crystal, space group, method, remark, "energy of mixing ΔE_mix (reference states: BaSrTi2O6 and BaSrHf2O6, both in space group Amm2) [meV per atom]"
BaSrHfTiO6, "Pmmm, #47", PBE, doubtful: the cell and its end members may not have kept one structure, 13.83